When gas-phase F⁺ formation via e⁻ + ClF → Cl + F⁺ + 2e⁻ is calculated with B2GP-PLYP-D3(BJ)//ωB97X-D3(BJ) (remark: not checked against measurements), the reaction threshold energy from thermochemistry at 0 K is 19.80 eV.

We ran PBE0-D3(BJ)//ωB97X-D3(BJ) on the gas-phase reaction e + CH2FO → HCOF + H⁺ + 2e (parent molecule: fluoromethoxy radical) (remark: not checked against measurements) and found that its reaction threshold energy from thermochemistry at 0 K is 14.19 eV.

When the gas-phase dissociative ionization e⁻ + GeH2(NMe3) → GeH(NMe3) + H⁺ + 2 e⁻ is calculated with r2SCAN-D4//ωB97X-D3(BJ) (remark: not checked against measurements), the reaction threshold energy from thermochemistry at 0 K is 16.54 eV.

When the gas-phase ion-pair formation e⁻ + InMe(OEt) → InMe⁺ + OEt⁻ + e⁻ is calculated with r2SCAN-D4//ωB97X-D3(BJ) (remark: not checked against measurements), the reaction threshold energy from thermochemistry at 0 K is 7.64 eV.